Simulation summary

| crystal | symmetry | functional | result |
|---|---|---|---|
| BaIn4Ga | Cmcm | r2SCAN | 5p-projected electron count per Ba site in the occupied bands 5.9; barium 5p band centre (filled states only, Fermi level at zero) -14.04 eV; 5s-projected electron count per In site in the occupied bands 1.3; indium 5s band centre (filled states only, Fermi level at zero) -4.91 eV; 5p-projected electron count per In site in the occupied bands 1.9; indium 5p band centre (filled states only, Fermi level at zero) -2.97 eV |
| Li2PbThTe4 | P2/m | r2SCAN+rVV10 | 6s-projected electron count per Pb site in the occupied bands 2.0; occupied Pb 6s band center relative to the valence band maximum -7.22 eV; 6p-projected electron count per Pb site in the occupied bands 1.8; 6d-projected electron count per Th site in the occupied bands 2.4; 5f-projected electron count per Th site in the occupied bands 0.6; occupied Th 5f band center relative to the valence band maximum -1.38 eV |
| Mg12Ag6Al | R-3 | r2SCAN | 4d-projected electron count per Ag site in the occupied bands 9.9; silver 4d band centre (filled states only, Fermi level at zero) -5.33 eV; 3p-projected electron count per Al site in the occupied bands 3.6; aluminum 3p band centre (filled states only, Fermi level at zero) -2.63 eV |
| LaMgAuP2 | P3m1 | r2SCAN | 5d-projected electron count per La site in the occupied bands 2.1; 4f-projected electron count per La site in the occupied bands 0.2; occupied La 4f band center relative to the valence band maximum -2.05 eV; 5d-projected electron count per Au site in the occupied bands 9.7; occupied Au 5d band center relative to the valence band maximum -4.89 eV; 3p-projected electron count per P site in the occupied bands 4.2 |
| Ba2CeZrS6 | P21/c | r2SCAN+rVV10 | 5p-projected electron count per Ba site in the occupied bands 6.0; occupied Ba 5p band center relative to the valence band maximum -11.77 eV; 5d-projected electron count per Ce site in the occupied bands 2.3; 4f-projected electron count per Ce site in the occupied bands 1.0; occupied Ce 4f band center relative to the valence band maximum -0.78 eV; 4d-projected electron count per Zr site in the occupied bands 2.6 |
| NbCoRh | Cmcm | r2SCAN | 4d-projected electron count per Nb site in the occupied bands 4.2; niobium 4d band centre (filled states only, Fermi level at zero) -3.02 eV; 3d-projected electron count per Co site in the occupied bands 7.8; cobalt 3d band centre (filled states only, Fermi level at zero) -2.13 eV; 4d-projected electron count per Rh site in the occupied bands 8.2; rhodium 4d band centre (filled states only, Fermi level at zero) -3.21 eV |
| C11H11NO3 | P-1 | r2SCAN+rVV10 | 2p-projected electron count per N site in the occupied bands 3.7; occupied N 2p band center relative to the valence band maximum -6.58 eV |
| Mg5Pd2ZnIn2 | P4/mbm | r2SCAN | 4d-projected electron count per Pd site in the occupied bands 9.6; palladium 4d band centre (filled states only, Fermi level at zero) -3.59 eV; 3d-projected electron count per Zn site in the occupied bands 10; zinc 3d band centre (filled states only, Fermi level at zero) -7.54 eV; 5s-projected electron count per In site in the occupied bands 1.5; indium 5s band centre (filled states only, Fermi level at zero) -5.66 eV |
| Cu3TaNbO8 | P1 | r2SCAN+U | 2p-projected electron count per O site in the occupied bands 5.0; occupied O 2p band center relative to the valence band maximum -2.88 eV |
| K2BaPu3O12 | P-1 | r2SCAN+U | 5f-projected electron count per Pu site in the occupied bands 4.8; occupied Pu 5f band center relative to the valence band maximum -2.03 eV; 2p-projected electron count per O site in the occupied bands 4.5; occupied O 2p band center relative to the valence band maximum -2.39 eV |
| MnFe3Al2 | Cmmm | r2SCAN | 3d-projected electron count per Mn site in the occupied bands 5.8; manganese 3d band centre (filled states only, Fermi level at zero) -2.26 eV; 3d-projected electron count per Fe site in the occupied bands 6.8; iron 3d band centre (filled states only, Fermi level at zero) -2.61 eV; 3p-projected electron count per Al site in the occupied bands 2.5; aluminum 3p band centre (filled states only, Fermi level at zero) -3.96 eV |
| Sr2CuGa3Al4 | P-4m2 | r2SCAN | 3d-projected electron count per Cu site in the occupied bands 9.7; copper 3d band centre (filled states only, Fermi level at zero) -3.18 eV; 4s-projected electron count per Ga site in the occupied bands 1.1; gallium 4s band centre (filled states only, Fermi level at zero) -6.81 eV; 4p-projected electron count per Ga site in the occupied bands 2.6; gallium 4p band centre (filled states only, Fermi level at zero) -2.91 eV |